Simulation summary

## thermal ALD of Ru on Ru(0001) from Ru(CO)5, then O3, then H2, doses: 10 Pa for 2 s then 100 Pa for 10 s then 100 Pa for 10 s, with 5 s purges
a mean-field microkinetic model on r2SCAN+rVV10//rev-vdW-DF2 (worse than guessing on published processes) results
remark: this model missed its lab check; the model has no sink for the precursor's carbon, so any that stays limits growth; unlimited, CVD-like growth from an endless supply of gas
net Ru growth per cycle (200 °C): 100 atoms/nm²